formula & space group & method & remark & energy of mixing ΔE_mix (reference states: SiS2 and SiO2, both in space group I-42d) [meV atom⁻¹] \\
\hline
orthorhombic OSSi & #24 & PBEsol & doubtful: the cell and its end members may not have kept one structure & 98.98 \\